According to r2SCAN shifted to the HSE06 gap, Rb3ErF6 (Fm-3m) (remark: 4f levels left out) has a long-wavelength refractive index of 1.41, a high-frequency dielectric constant of 1.98, a refractive index n (λ = 589 nm) of 1.41, a constringence of 94, a direct absorption onset at α = 1 μm⁻¹ of 7.92 eV and a theoretical absorption edge offset above E<sub>g</sub> of 0.05 eV.

According to r2SCAN+rVV10 shifted to the HSE06 gap, HfGeTe3 (Pnma) has a long-wavelength refractive index of 3.62, a high-frequency dielectric constant of 13.1, a refractive index n (λ = 589 nm) of 3.83, a zero-frequency electronic birefringence Δn(0) of 0.581, a birefringence at 589 nm of 1.590 and a direct absorption onset at α = 1 μm⁻¹ of 0.68 eV.

At the r2SCAN shifted to the HSE06 gap level, AgPu(PO<sub>4</sub>)<sub>2</sub> (#2) shows a long-wavelength refractive index of 1.89, a high-frequency dielectric constant of 3.58, a refractive index n (λ = 589 nm) of 2.03, a zero-frequency electronic birefringence Δn(0) of 0.214, a birefringence at 589 nm of 0.363 and a direct absorption onset at α = 1 μm⁻¹ of 2.36 eV.

According to r2SCAN+rVV10 shifted to the HSE06 gap, CsRb<sub>2</sub>Hg<sub>2</sub>Br<sub>7</sub> (#139) has a long-wavelength refractive index of 2.04, a high-frequency dielectric constant of 4.14, a refractive index n (λ = 589 nm) of 2.32, a zero-frequency electronic birefringence Δn(0) of 0.015, a birefringence at 589 nm of 0.115 and a direct absorption onset at α = 1 μm⁻¹ of 1.90 eV.

According to r2SCAN+rVV10 shifted to the HSE06 gap, vanadium(V) fluoride (#62) has a long-wavelength refractive index of 1.71, a high-frequency dielectric constant of 2.93, a refractive index n (λ = 589 nm) of 1.75, a zero-frequency electronic birefringence Δn(0) of 0.133, a birefringence at 589 nm of 0.147 and a constringence of 24.

According to r2SCAN+rVV10 shifted to the HSE06 gap, In3PTe3 (Pmn21) has a long-wavelength refractive index of 3.09, a high-frequency dielectric constant of 9.56, a refractive index n (λ = 589 nm) of 3.65, a zero-frequency electronic birefringence Δn(0) of 0.078, a birefringence at 589 nm of 0.331 and a direct absorption onset at α = 1 μm⁻¹ of 1.35 eV.

At the r2SCAN+rVV10 shifted to the HSE06 gap level, dicesium trisulfide (#36) shows a long-wavelength refractive index of 1.98, a high-frequency dielectric constant of 3.90, a refractive index n (λ = 589 nm) of 2.07, a zero-frequency electronic birefringence Δn(0) of 0.263, a birefringence at 589 nm of 0.314 and a direct absorption onset at α = 1 μm⁻¹ of 2.63 eV.

According to r2SCAN shifted to the HSE06 gap, Rb<sub>4</sub>GeSiO<sub>6</sub> (#8) has a long-wavelength refractive index of 1.61, a high-frequency dielectric constant of 2.58, a refractive index n (λ = 589 nm) of 1.62, a zero-frequency electronic birefringence Δn(0) of 0.045, a birefringence at 589 nm of 0.048 and a constringence of 55.

According to r2SCAN+rVV10 shifted to the HSE06 gap, Na<sub>2</sub>Sr<sub>3</sub>ThS<sub>6</sub> (#12) has a long-wavelength refractive index of 2.14, a high-frequency dielectric constant of 4.58, a refractive index n (λ = 589 nm) of 2.23, a zero-frequency electronic birefringence Δn(0) of 0.026, a birefringence at 589 nm of 0.031 and a constringence of 17.

According to r2SCAN+rVV10 shifted to the HSE06 gap, C<sub>10</sub>H<sub>22</sub>Cl<sub>4</sub>Cu<sub>2</sub>N<sub>2</sub> (#14) has a long-wavelength refractive index of 1.68, a high-frequency dielectric constant of 2.84, a refractive index n (λ = 589 nm) of 1.71, a zero-frequency electronic birefringence Δn(0) of 0.037, a birefringence at 589 nm of 0.040 and a constringence of 47.

According to r2SCAN shifted to the HSE06 gap, hashemite (barium chromate(VI)) has a long-wavelength refractive index of 2.02, a high-frequency dielectric constant of 4.09, a refractive index n (λ = 589 nm) of 2.09, a zero-frequency electronic birefringence Δn(0) of 0.041, a birefringence at 589 nm of 0.044 and a constringence of 21. In the lab, BaCrO4 (Pnma) shows a refractive index of 1.96 (hashemite, at 589 nm, orthorhombic).

According to r2SCAN+U shifted to the HSE06 gap, MnFe<sub>7</sub>(PO<sub>4</sub>)<sub>8</sub> (#6) has a long-wavelength refractive index of 1.84, a high-frequency dielectric constant of 3.38, a refractive index n (λ = 589 nm) of 1.89, a zero-frequency electronic birefringence Δn(0) of 0.061, a birefringence at 589 nm of 0.067 and a constringence of 20.

At the r2SCAN shifted to the HSE06 gap level, SrLuCuS<sub>3</sub> (#63) shows a long-wavelength refractive index of 2.42, a high-frequency dielectric constant of 5.87, a refractive index n (λ = 589 nm) of 2.55, a zero-frequency electronic birefringence Δn(0) of 0.074, a birefringence at 589 nm of 0.085 and a direct absorption onset at α = 1 μm⁻¹ of 3.02 eV.

According to r2SCAN shifted to the HSE06 gap, Y<sub>2</sub>CF<sub>2</sub> (#164) has a long-wavelength refractive index of 2.46, a high-frequency dielectric constant of 6.06, a refractive index n (λ = 589 nm) of 3.04, a zero-frequency electronic birefringence Δn(0) of 0.231, a birefringence at 589 nm of 0.762 and a direct absorption onset at α = 1 μm⁻¹ of 2.15 eV.

At the r2SCAN shifted to the HSE06 gap level, LiAgZrF<sub>6</sub> (#163) shows a long-wavelength refractive index of 1.52, a high-frequency dielectric constant of 2.30, a refractive index n (λ = 589 nm) of 1.53, a zero-frequency electronic birefringence Δn(0) of 0.014, a birefringence at 589 nm of 0.014 and a constringence of 66.

At the r2SCAN shifted to the HSE06 gap level, BaSc2F8 (C2/m) shows a long-wavelength refractive index of 1.59, a high-frequency dielectric constant of 2.53, a refractive index n (λ = 589 nm) of 1.60, a zero-frequency electronic birefringence Δn(0) of 0.023, a birefringence at 589 nm of 0.024 and a constringence of 82.